DFT results

Formula	Case	Method	Remark	Result
grain-boundary Cl in fcc Rh, S11 (113)[1-10] symmetric tilt boundary	solute at its minimum-energy site, area per solute 0.84 nm²	r2SCAN meta-GGA	-	distance between the chlorine solute and its closest rhodium neighbor 2.35 angstrom; net Bader charge of the Cl solute -0.41 e; Voronoi volume of the Cl solute 14.9 Å3
Cl at the Rh(111)/β-Si3N4(0001) coincidence interface	most energetically favourable site, 1 impurity atom per 1.56 nm², cell matching 25:3, misorientation 30°, strain on Si3N4 2%/2%	r2SCAN meta-GGA	an idealized interface, with no sites tried inside the Si3N4	distance between the chlorine solute and its closest rhodium neighbor 2.42 angstrom; distance between the chlorine solute and its closest nitrogen neighbor 3.03 angstrom; net Bader charge of the Cl solute -0.42 e; Voronoi volume of the Cl solute 15.5 Å3